Computed values

Crystal	Symmetry	Case	Method	Result
Hg3S2Se	C2, no. 5	+2% biaxial strain in the (001) plane	PET-OMAD-S+D3(BJ) (machine-learned potential)	energy relative to the unstrained cell 2.515 meV/atom; mean in-plane stress, positive in tension 0.875 GPa
WSSe	-	isolated sheet, -0.5% biaxial strain in its plane	Stillinger-Weber (force field)	energy relative to the unstrained cell 0.717 meV/atom; mean in-plane stress, positive in tension -0.783 N/m
In7NP6	Imm2, no. 44	+3.6% shear strain between [010] and [001]	DFT-LDA	energy relative to the unstrained cell 4.412 meV/atom; shear stress 1.671 GPa
rutile tin dioxide	-	-3% uniaxial strain along [001]	DFT (PBEsol)	energy relative to the unstrained cell 11.12 meV/atom; uniaxial stress, positive in tension -9.700 GPa